Simulation summary

Crystal & Space group & Case & Functional & Remark & Result & experimental value \\
\hline
alpha-MnS & Fm-3m & - & PBE & not the ground state & C12 24.60 GPa; C44 38.44 GPa; maximum spin magnetic moment on a single atom 4.000 μB; Poisson's ratio (Voigt–Reuss–Hill average) 0.198; longitudinal acoustic velocity (polycrystalline average) 4.911 km s⁻¹; aggregate shear-wave velocity VS 3.014 km s⁻¹ & C12 74 GPa (NaCl structure), C44 52 GPa (NaCl structure), ordered moment 5 μB (α, for Mn, low temperature, neutron diffraction) \\
Ba2 O9 Sr1 Ti3 & P4mm, #99 & (001) biaxial strain, ε = -0.8% & PBE & - & unit-cell parameter a 3.941 Å; length of lattice vector c 12.52 Å; mass per unit volume 5.552 g/cc; average nearest-neighbor distance 2.074 Å; shortest Sr–X distance (X in the first shell) 2.679 Å; distance from Sr to its farthest first-shell neighbor 2.941 Å & - \\
La2 O6 Sc1 Ti1 & P4/mmm, #123 & at 8 GPa & RPBE & doubtful & total magnetic moment per atom 0.0 μB per atom & - \\
Bi1 Sb3 Se3 Te3 & R3m, #160 & (001) biaxial strain, ε = -1.5% & r2SCAN+D3(BJ) & - & ε⊥ (normal to the (001) plane) 1.596 % & - \\